| compound | space group | functional | result |
|---|---|---|---|
| IrNi3Sb8 | No. 10 | r2SCAN | density of states at the Fermi level 0.35 per eV per atom |
| CrCaTeO6 | No. 163 | r2SCAN | ab-plane hole mass 8.0 m0 |
| CeCoIn5 | P4/mmm | r2SCAN | largest magnetic moment from the spin density integrated over an atomic sphere 1.06 μ_B |
| Ni3Mg2Sc3 | No. 193 | r2SCAN | abs(CQ) for Mg 0.960 MHz; highest Mg NQR frequency 0.288 MHz; main component Vzz of the EFG tensor at Ni 3.22 ×10²¹ V/m²; quadrupole asymmetry parameter for nickel 0.40; abs(CQ) for Ni 12.6 MHz; highest Ni NQR frequency 6.46 MHz |